Computed values

Q: What does r²SCAN give for CaLa$_2$HfP$_4$ (P2/m)?
A: The elastic constant (C11) is 154 GPa, the elastic constant (C12) is 42.7 GPa, the elastic constant (C13) is 55.8 GPa, the elastic constant (C22) is 146 GPa, the elastic constant (C23) is 54.0 GPa and the elastic constant (C33) is 138 GPa.

Q: What does r²SCAN give for α-magnesium pyrovanadate (P2$_1$/c)?
A: The elastic constant (C44) is 63.7 GPa, the elastic constant (C55) is 51.2 GPa, the elastic constant (C66) is 57.4 GPa, the elastic constant (C15) is 12.6 GPa, the elastic constant (C25) is 8.5 GPa and the elastic constant (C35) is 11.7 GPa.

Task: estimate the r²SCAN result for BaSr$_{12}$Ca$_3$ (P4/mmm).
Answer: mean Bader charge (Ba) 0.43 e, mean Bader charge (Sr) 0.29 e and mean Bader charge (Ca) -1.31 e

Task: estimate the r²SCAN result for V$_2$SiC (P6$_3$/mmc).
Answer: plasma frequency 3.49 eV, rms Fermi velocity 3.30 ×10⁵ m/s, resistivity times mean free path 15.8 ×10⁻¹⁶ Ω m², lowest plasma frequency 3.34 eV, highest plasma frequency 3.56 eV and resistivity times mean free path along best axis 15.2 ×10⁻¹⁶ Ω m²